Within RPBE//r2SCAN+rVV10, the removal of one surface atom as MoCl3(g) on Cl adsorbed on clean Mo(110), coverage 14.3 nm⁻² (0.84 nm² slab cell) (remark: not checked against measurements; a rebuilt layer, which a real surface needn't reach; an upper bound) is found to have a removal energy (at the easiest site found, with any ligands taken from the surface) of 0.08 eV.
Within ωB97M-V//ωB97X-D3(BJ), the gas-phase abstraction Rh(C2H4)2(acac) + CH3 → Rh(CH3C(O)CHC(CH2)O)(C2H4)2 + CH4 (acac: acetylacetonate) is found to have a Eckart tunneling factor at the highest transition state (100 °C) of 7.6, a Eckart tunneling factor at the highest transition state (200 °C) of 3.3, a Eckart tunneling factor at the highest transition state (300 °C) of 2.2 and a Eckart tunneling factor at the highest transition state (400 °C) of 1.8.
gaseous ZrPhCl2 (name: dichloro(phenyl)zirconium) was studied in ωB97M-V//ωB97X-D3(BJ) (remark: not checked against measurements; a ground state's spin is unsure), where its adiabatic electron affinity equals 1.28 eV.
Within r2SCAN-D4//ωB97X-D3(BJ), the polar dissociation of an isolated SiFBrI molecule to SiFBr⁺ and I⁻ by electron impact (remark: not checked against measurements) is found to have a thermochemical threshold energy at 0 K of 8.23 eV.
Within r2SCAN+rVV10, the P42/nmc tetragonal modification of Hf0.5Zr0.5O2 (lattice-matched to the polar phase's (101) plane under 0% biaxial strain, own minimum-energy orientation, cation disorder from a single Hf16Zr16O64 SQS) is found to have an effective coordination number of Hf of 6.6, a mean bond length of Hf of 2.139 Å, an effective coordination number of Zr of 6.7, a mean bond length of Zr of 2.152 Å, an effective coordination number of O of 3.3 and a mean bond length of O of 2.145 Å.
A Ga atom (neighbours O at 1.82, 1.83, 1.83 and 1.85 Å; nearest metal Zn at 3.03 Å; 4.66 Å from the defect) at an O vacancy holding one H (charge 0; as H on metal; the missing O was bonded to 3 Ga; nearest metals Ga at 1.7 Å, Ga at 1.7 Å, Ga at 2.0 Å, Ga at 3.3 Å and Zn at 3.4 Å) in a-GaZnO (Ga:Zn = 2:1) was studied in LAK on r2SCAN geometries (remark: a learned potential made the glass; this form is never the stable one in HSE06), where its net s spin on the atom (in its PAW sphere) equals 0.002 electrons, its net p spin on the atom (in its PAW sphere) equals 0.002 electrons and its net d spin on the atom (in its PAW sphere) equals 0.001 electrons.
the reaction SiHN(C(CH3)(NCH(CH3)2))(CH(CH3)2)* → iPr-amd* + SiH* on Ni/Si-terminated NiSi(111) (iPr-amd: N,N'-diisopropylacetamidinate) was studied in harmonic transition-state theory on r2SCAN+rVV10//rev-vdW-DF2 (remark: the same calculation in rev-vdW-DF2 missed its lab check on barriers; the surface itself rearranges; the saddle has no imaginary mode on a rigid slab), where its log10 of the forward rate constant in s⁻¹ (200 °C) equals 7.0, its log10 of the forward rate constant in s⁻¹ (300 °C) equals 7.9 and its log10 of the forward rate constant in s⁻¹ (400 °C) equals 8.6.
The band of the skeletal bend at CH bonded to two C (the 2nd highest in wavenumber of 3 such; one mode per cell) at the reacting site after the step O-H* + SiPh(OMe)3 → O-SiPh(OMe)2* + MeOH on amorphous SiO2 with 4.1 OH per nm² (1.5 nm² cell) was studied in r2SCAN+rVV10 (remark: not checked against measurements; one small patch, and a learned potential made the glass; the product may have lower forms), where its infrared intensity (per cell, field normal to the surface) equals 0.1 km/mol.
Zn(CH3)2 + Si2H6 → Zn(SiH3)(CH3) + SiH3CH3 (silylation, gas phase) was studied in ωB97M-V//ωB97X-D3(BJ), where its Eckart tunneling factor at the highest transition state (100 °C) equals 1, its Eckart tunneling factor at the highest transition state (200 °C) equals 1, its Eckart tunneling factor at the highest transition state (300 °C) equals 1 and its Eckart tunneling factor at the highest transition state (400 °C) equals 1.
gaseous WF2(NH2)⁺ (triplet, cation of: amidodifluorotungsten) was studied in ωB97X-D3(BJ) (remark: a ground state's spin is unsure), where its zero-point energy equals 0.815 eV, its lowest harmonic wavenumber equals 55 cm-1 and its highest harmonic wavenumber equals 3576 cm-1.
Within LAK on r2SCAN geometries, a Ga atom (bonded to 4 O; 2.79 Å from the defect) at interstitial H (charge -1; as a hydroxyl; nearest metals Zn at 2.4 Å, In at 2.7 Å, In at 2.8 Å, Ga at 2.8 Å and Ga at 3.0 Å) in amorphous In-Ga-Zn oxide (In:Ga:Zn = 1:3:2) (remark: such values missed their lab check; a learned potential made the glass; it may ionize in a larger cell; metals trap two of the electrons, and in HSE06 such forms are almost never as stable as charge +1) is found to have a quadrupole coupling C_Q of ⁷¹Ga of 31.6 MHz.
Within B3LYP-D4/C-PCM, the first transition state encountered when liquid water cleaves the Ge-Si bond of Ge(SiH3)F2-SiH3 (a cluster representing SiGe) (3 further explicit waters, in pure water, direct path with no adduct; at this point: Ge-O forms, Ge-Si breaks and H transfer) is found to have a Ge-Si distance (bond to the leaving group) of 3.696 Å, a magnitude of the imaginary frequency of 43 cm-1, a Ge-O distance (forming bond) of 1.790 Å and an angle between the forming bond and the bond to the leaving group of 62 degrees.
An O atom (bonded to 1 In and 2 Ga; 2.84 Å from the defect) at interstitial H (charge -1; as H on metal; nearest metals Zn at 1.7 Å, In at 1.8 Å, Zn at 2.9 Å, In at 3.2 Å and Ga at 3.3 Å) in a-InGaZnO4 (low density, 4.75 g/cc) was studied in DFT-r2SCAN (remark: such values missed their lab check; a learned potential made the glass; usually not the lowest form at this charge), where its quadrupole coupling C_Q of ¹⁷O equals 5.50 MHz and its field-gradient asymmetry η equals 0.25.
Within B2GP-PLYP-D3(BJ)//ωB97X-D3(BJ), the gas-phase dissociative electron attachment e⁻ + GeOI2 → GeI2⁻ + O (remark: not checked against measurements) is found to have a thermochemical threshold energy at 0 K of 1.77 eV.
an Y_Hf + V_O complex at the (010)-plane 180° domain wall in Pca2₁ orthorhombic HfO2 (wall conserving the tetragonal pattern and polar-layer registry, q = +1 complex involving a 3-coordinate O site, at (0, 0, 0) and (0.25, -0.25, 0.25) in the paraelectric parent cell, one per 53 Å² of wall) was studied in LDA on r2SCAN+rVV10 geometries (remark: not checked against measurements; the wall slides freely from some places; the wall is held partway through a step, so it depends on the defects' spacing; uncorrected for its images' field, which can attract the wall), where its binding energy to the wall (positive if they attract) equals 0.531 eV.
one rhodium atom adsorbed on the (111) surface of rhodium already carrying 4.0 iodine atoms per square nanometer (slab cell with a surface area of 1.01 nm²) was studied in rev-vdW-DF2 (remark: this method missed its lab check on clean surfaces), where its formation energy (against Rh(s)) equals 1.21 eV and its change in adsorption energy from the clean surface (positive if weaker) equals -0.34 eV.
Within rev-vdW-DF2, the reaction Ta((CH3)3CN)* → Ta(CH3C(CH2)(CH3)N)* + H* on Si-terminated TaSi2(10-12) (remark: the barrier may be too low, as DFT didn't follow the whole path) is found to have a C-H distance in the transition state (breaking bond) of 1.72 Å, a magnitude of the transition state's imaginary frequency (rigid slab) of 949 cm-1, a net Bader charge on the adsorbate in the transition state of -0.50 e and a zero-point correction to the forward barrier of -0.18 eV.
Within HSE06 ΔSCF on r2SCAN+rVV10 geometries, a C atom (in C3H9Si; bonded to 3 H and Si; one of 3 alike) of reacted SiMe3F (split into C3H9Si (on Si) and F (on Si)) on bare Si(100), with buckled dimers (p(2×2)) (coverage 0.85 per nm²) (remark: not checked against measurements; other products may be lower) is found to have a core-level C 1s binding-energy shift (relative to C bonded to 3 H and Si in gaseous SiMe3F) of -1.09 eV.
Within r2SCAN with a full core hole, an O atom (neighbours Ga at 1.82 Å (which has 4 O), In at 2.07 Å (5 O), In at 2.09 Å (6 O)) in a-In–Ga–Zn–O with cation ratio In:Ga:Zn = 3:1:1 (sample 4, generated by quenching, no defect introduced, smeared by 1 eV, energy axis anchored to the peak position measured for ZnO) (remark: not checked against measurements; a learned potential made the glass) is found to have a peak cross-section of the O K-edge absorption (1st of 4 peaks) of 1.04 Mb, a peak cross-section of the O K-edge absorption (2nd of 4 peaks) of 0.81 Mb, a peak cross-section of the O K-edge absorption (3rd of 4 peaks) of 0.66 Mb and a peak cross-section of the O K-edge absorption (4th of 4 peaks) of 0.41 Mb.
An O atom (bonded to 3 In and 1 Zn; 3.90 Å from the defect) at interstitial H (charge -1; as a hydroxyl; nearest metals In at 2.4 Å, In at 2.7 Å, In at 2.7 Å, In at 2.7 Å and In at 2.8 Å) in a-InZnO (In:Zn = 5:1) was studied in LAK on r2SCAN geometries (remark: such values missed their lab check; a learned potential made the glass; it may ionize in a larger cell; metals trap two of the electrons, and in HSE06 such forms are almost never as stable as charge +1), where its quadrupole coupling C_Q of ¹⁷O equals 2.51 MHz.
interstitial-type H defect near the boundary of non-crystalline SiO2 on non-crystalline InGaZnO4 (1.9 Å deep in the amorphous InGaZnO4 measured from interface #2, number of O bonds 1 for charge +1 e and 1 for charge -1 e) was studied in DFT-HSE06 (remark: one site in one model; one charge is only metastable; the H stays a proton, with its electrons on the stack's own atoms; this method missed its lab check), where its transition level above valence band of amorphous InGaZnO4 (+1/0) equals 4.35 eV, its transition level below conduction band of amorphous InGaZnO4 (+1/0) equals -1.73 eV, its transition level above valence band of amorphous SiO2 (+1/0) equals 5.52 eV and its transition level below conduction band of amorphous SiO2 (+1/0) equals 1.95 eV.
The reaction Si-O + HF → Si-F + H-O of one molecule with one Si-O bond in a-SiO_x with x = 1.5 (simulation cell: Si44O66) (at one 1.65 Å bond picked for a low transition state, with the attacked Si bonded to 3 O and 1 Si, and the leaving O to 2 Si at an angle of 136° to the bond, in the product) was studied in r2SCAN+rVV10 (remark: the glass is a bond-switching model), where its Bader charge of the attacked Si equals 2.08 e, its Bader charge of the leaving O equals -1.47 e, its Bader charge of the molecule's F equals -0.86 e and its Bader charge of the transferred H equals 0.67 e.
polar orthorhombic (Pca21) HfO2 with Gd on 12.5% of the cation sites and Ta on 12.5% of the cation sites (fully relaxed, single Hf24Gd4Ta4O64 SQS) was studied in DFT-r2SCAN (remark: not checked against measurements), where its mean optical permittivity equals 4.78.
A Si atom (bonded to 4 F, and to N of the surface) of intact adsorbed SiF4 on a-Si3N4 surface at coverages of 4.3 nm⁻² for NH2 and 4.3 nm⁻² for NH (surface coverage 0.86 nm⁻²) was studied in PBEsol ΔSCF on r2SCAN+rVV10 geometries (remark: not checked against measurements; one small patch, and a learned potential made the glass; the surface is metastable, as it has a lower form; at best metastable, as a reacted form is lower), where its core-level Si 2p3/2 binding-energy shift (relative to Si bonded to 4 F in gaseous SiF4) equals -3.73 eV.